Formula	System	Functional	Remark	Isotropic ¹⁷O hyperfine coupling [MHz]	Principal ¹⁷O hyperfine value (smallest in size) [MHz]	Principal ¹⁷O hyperfine value (middle in size) [MHz]	Principal ¹⁷O hyperfine value (largest in size) [MHz]
low-density a-InGaZnO4 model with ρ = 5.24 g·cm⁻³	O atom (neighbours Ga at 1.82 Å (which has 4 O), Zn at 2.03 Å (3 O), In at 2.12 Å (5 O); 3.04 Å from the defect) at an O vacancy (charge +1; the missing O was bonded to 1 Ga and 2 Zn; nearest metals Ga at 1.5 Å, Zn at 1.8 Å, Zn at 2.1 Å, Zn at 3.4 Å and Ga at 3.6 Å)	HSE06 on r²SCAN geometries	not checked against measurements; a learned potential made the glass; this form is never the stable one in HSE06	-84.0	-72.0	-72.0	-106